Crystal & Space group & Method & Remark & Computed bandgap [eV] \\
\hline
monoclinic As11Be4Sn & C2/m & HSE06 & - & 0.5 \\
tetragonal BeHgTe2 & I-42d & DD-r2SCANH with spin-orbit coupling & - & 1.6 \\
orthorhombic O3TeZn & Pbca & HSE06 & - & 4.8 \\
orthorhombic B2Be2O5 & Cmc2_1 & DD-r2SCANH & - & 11.7 \\
BaMgSnWO6 & R3m & HSE06 & - & 3.1 \\
triclinic CsZnVO4·H2O & P1 & r2SCAN & - & 4.1 \\
cubic IrNiSi & F-43m & r2SCAN & - & 0.0 \\
orthorhombic AlGaO4Si & Pna2_1 & HSE06 & - & 3.8 \\
tetragonal AgBeLiSiTe4 & I-4 & DD-RSH-CAM with spin-orbit coupling & - & 2.1 \\
monoclinic Hg3O6V2 & P2_1/c & DD-r2SCANH with spin-orbit coupling & - & 2.4 \\
tetragonal KLaO8W2 & I-4 & HSE06 & - & 5.6 \\
orthorhombic Ca2GeSnTe4 & Imma & HSE06 & - & 0.5 \\
rhombohedral Al3B4NdO12 & - & HSE06 & 4f levels left out & 7.1 \\
rhombohedral CeCmO4 & R-3m & HSE06 & - & 0.4 \\
orthorhombic AuO4ScSr2 & Pbcn & r2SCAN & - & 2.1 \\
MgAuAlS3 & R3m & HSEsol & - & 1.6 \\